First-principles data

Calculations on Rb2ZrTe3 (space group P21/c) with r2SCAN+rVV10 yield a Pugh's ratio B/G of 2.45, a P-wave velocity VP of 2.32 km/s, a vt of 1.19 km/s, an average sound speed v_avg of 1.34 km/s, a θD of 118 K and a minimum lattice thermal conductivity κ_min of 0.23 W/mK. Calculations on WNi5Ir6 (space group Immm) with DFT-HSE06 yield a calculated energy band gap of 0.00 eV. With r2SCAN+U, we obtain for K2O6PuY (space group No. 225) an electric field gradient Vzz at K of 0.00 ×10²¹ V/m², an electric field gradient Vzz at Y of -0.005 ×10²¹ V/m², a (Vxx − Vyy)/Vzz at the Y site of 0.00, an electric field gradient Vzz at Pu of 0.00 ×10²¹ V/m², an electric field gradient Vzz at O of 4.85 ×10²¹ V/m² and a (Vxx − Vyy)/Vzz at the O site of 0.00. Calculations on Ge3Ni12Zn (space group No. 123) with DFT-r2SCAN yield a 3d-projected electron count per Ni site in the occupied bands of 8.9, an occupied Ni 3d band center relative to the Fermi level of -1.99 eV, a 3d-projected electron count per Zn site in the occupied bands of 10, an occupied Zn 3d band center relative to the Fermi level of -7.18 eV, a 4s-projected electron count per Ge site in the occupied bands of 1.5 and an occupied Ge 4s band center relative to the Fermi level of -9.76 eV. Calculations on Ga3La2MgRh4 (space group No. 115) with DFT-r2SCAN yield an Im ε_inter at ħω = 0.5 eV of 57, an Im ε_inter at ħω = 0.75 eV of 51, an Im ε_inter at ħω = 1 eV of 35, an Im ε_inter at ħω = 1.25 eV of 29, an Im ε_inter at ħω = 1.5 eV of 25 and an Im ε_inter at ħω = 2 eV of 21. With DFT-r2SCAN, we obtain for HfIrPdZn (space group No. 216) a reflectance dip wavelength of 480 nm and a R at the reflectance dip of 35 %. Calculations on Ba4Bi3O10 (space group No. 139) with DFT-r2SCAN yield an ε′(633 nm) of 1.8 and an ε2 at 633 nm of 0.12. With r2SCAN+rVV10, we obtain for C5H4Cl2N2O (space group No. 33) an a-axis hole mass mh,a of 2.6 m₀, a mh* (∥ c) of 6.8 m₀ and a hole eff. mass (b direction) of 38 m₀. With r2SCAN shifted to the HSE06 gap, we obtain for CsScH2As2O8 (space group P-1) a long-wavelength index of refraction of 1.68, a high-frequency dielectric constant of 2.81, an optical constant n at 589 nm of 1.70, a birefringence Δn at long wavelengths of 0.039, a Δn(589 nm) of 0.041 and an Abbe number Vd of 53. Calculations on Cu16MgY2 (space group No. 160) with DFT-r2SCAN yield a volume of 13.7 Å³/atom. Calculations on Ca5Se6Sr (space group No. 12) with r2SCAN+rVV10 yield an elastic tensor component C11 of 97.7 GPa, an elastic tensor component C12 of 26.1 GPa, an elastic tensor component C13 of 33.6 GPa, an elastic tensor component C22 of 97.6 GPa, an elastic tensor component C23 of 33.6 GPa and an elastic tensor component C33 of 90.1 GPa. With DFT-r2SCAN, we obtain for Rb2LiAsO4 (space group Cmc21) an electric field gradient Vzz at Li of 0.174 ×10²¹ V/m², a (Vxx − Vyy)/Vzz at the Li site of 0.48, a size of the Li NMR quadrupolar coupling CQ of 0.169 MHz, a highest-frequency Li NQR line of 0.087 MHz, an electric field gradient Vzz at As of 1.64 ×10²¹ V/m² and a (Vxx − Vyy)/Vzz at the As site of 0.57. With DFT-r2SCAN, we obtain for Ru2SiY2 (space group No. 15) an electronic DOS at the Fermi energy of 0.43 per eV per atom. With DFT-HSE06, we obtain for Br6InSnV (space group No. 149) a largest absolute integrated magnetization in any V atomic sphere of 2.44 Bohr magnetons and a largest absolute integrated magnetization in any Sn atomic sphere of 0.17 Bohr magnetons. Calculations on Cl3FRb4 (space group No. 65) with r2SCAN+rVV10 yield an electron effective mass for density of states calculations of 0.45 m₀, a conduction-band effective DOS at 300 K of 7.5e+18 cm^-3, an energy separation to the next conduction band of 1.00 eV, a valence-band hole effective mass of 6.2 m₀, a mdh* of 9.0 m₀ and an effective density of states at the valence band edge at 300 K of 6.8e+20 cm^-3. With DFT-HSE06, we obtain for AgNiS2 (space group R-3m) a calculated energy band gap of 0.00 eV.